Computed values

With GGA-PBE, we obtain for the (11-20) surface plane of MgSiN2 (magnesium silicon nitride) (space group P3m1, trigonal) (slab thickness = 4.7 Å) a CBM depth below vacuum of 3.6 eV.
With revPBE+D3, we obtain for a free-standing 2D crystal of ordered GaSe0.5S0.5 (space group P3m1, trigonal) (number of layers: 3) (remark: doubtful) a CBM depth below vacuum of 4.1 eV.
With GGA-PBE, we obtain for the (11-20) surface of ScInAl2N4 (space group R-3m) (6.2 Å film) a CBM depth below vacuum of 4.4 eV.
With GGA-PBEsol, we obtain for a neutral S vacancy in a sheet of WS2 (36-atom cell) a CBM depth below vacuum of 4.4 eV.
With PBE+D3(BJ), we obtain for the (100) surface plane of MgSiO3 (magnesium metasilicate) (space group C2/m, monoclinic) (slab thickness = 20.8 Å) a CBM depth below vacuum of 3.4 eV.
Calculations on a free-standing 2D crystal of Sb2SSeTe (space group R3m, rhombohedral) (1-layer slab) with r2SCAN+D3(BJ) (remark: doubtful) yield a CBM depth below vacuum of 4.9 eV.
With GGA-PBEsol, we obtain for the (11-20) surface plane of Zr2HfS6 (space group P-3m1, trigonal) (slab thickness = 9.4 Å) a CBM depth below vacuum of 5.1 eV.
With revPBE+D3(BJ), we obtain for a free-standing 2D crystal of HgSO4 (mercuric sulfate) a CBM depth below vacuum of 4.9 eV.
With HSE06@PBE, we obtain for the (100) surface plane of AuKS (space group Cmcm, orthorhombic) (slab thickness = 15.7 Å) a CBM depth below vacuum of 2.1 eV.
Calculations on the (11-20) surface plane of TiClF (space group P6_3/mmc, hexagonal) (slab thickness = 8.1 Å) with r²SCAN yield a CBM depth below vacuum of 3.8 eV.
With LDA, we obtain for the (11-20) surface of HgCd2S2Se (space group P3m1) (8.5 Å film) a CBM depth below vacuum of 4.9 eV.
Calculations on the (010) surface plane of ordered Si0.5Ge0.5 (space group Ama2, orthorhombic) (11.1 Å thick hydrogen-passivated film) with SCAN yield a CBM depth below vacuum of 3.6 eV.